Simulation summary

DFT-LDA run on Zr5Te2Se2 (space group C2/m) finished: cell length a = 14.68 Å, lattice parameter b = 3.693 Å, length of lattice vector c = 10.09 Å, density = 7.207 g/cc, average distance from each atom to its closest neighbor = 2.771 Å, β angle of the conventional unit cell = 132.9 °
DFT (PBEsol) run on YSc4N5 (space group R-3m) finished: V/N = 12 Å^3/atom
PBE+D3(BJ) run on Ga4GeSe8 (space group C2/m) finished: V/N = 25 Å^3/atom
DFT (PBEsol) run on Sn9Pb (space group C2) (remark: doubtful: the k-mesh, or the interpolation on it, may be too coarse) finished: cell length a = 10.44 Å, lattice parameter b = 8.366 Å, length of lattice vector c = 6.274 Å
DFT (PBEsol) run on NbRuPb2O6 (space group P4/mmm), pressurized to 1.5 GPa finished: net magnetic moment μ = 0.0 μB per atom
r2SCAN+rVV10 run on SnSi4CGe4 (space group R3m) finished: density of states within about 0.2 eV of the Fermi energy = 0.094 states/eV per atom
PW91 run on CuTlO2 (space group P4/mmm), at 12 GPa, started as P4/mmm (remark: doubtful) finished: density of states within about 0.2 eV of the Fermi energy = 0.317 states/eV per atom
DFT-LDA run on SiGa (space group Pm-3m) finished: ⟨vF⟩ = 14.54 10⁵ m/s, total energy with respect to the I-4m2 structure = 138.2 meV/atom
GLLB-SC run on Ta2O5 (space group Pmmn) finished: calculated energy band gap = 4.6 eV; vs measured: Ta2O5 (phase not stated): band gap = 3.85 eV (crystalline)
AM05 run on GaBiS3 (space group P21/m) finished: effective mass of electrons = 0.39 m_0
DFT (PBE) run on TaMoSe3Te (space group P3m1) finished: density of states within about 0.2 eV of the Fermi energy = 0.458 states/eV per atom
RPBE run on Heusler SnMnNi2 finished: net magnetic moment μ = 1.0 μB per atom; vs measured: saturation moment per atom = 0.995 μB (L2_1 Heusler)
r2SCAN meta-GGA run on In2NSb (space group P3m1) finished: density = 6.325 g/cc, average distance from each atom to its closest neighbor = 2.325 Å, cell length a = 3.393 Å, length of lattice vector c = 9.622 Å, mean distance between the nitrogen site and the 4 closest atoms = 2.142 Å
DFT (PBEsol) run on Ni2RuSi6 (space group Immm) finished: density of states within about 0.2 eV of the Fermi energy = 0.245 states/eV per atom
RPBE run on Sn2PbSrO6 (space group I-42m), ε_[001] = -2%, uniaxial finished: calculated minimum vertical band gap = 1.641 eV
PET-OMat-S (machine-learned potential) run on ZnCdMg2O4 (space group P3m1), ε_biax = -2% in the (11-20) plane (remark: without LO-TO splitting) finished: top zone-centre optical mode = 614 cm⁻¹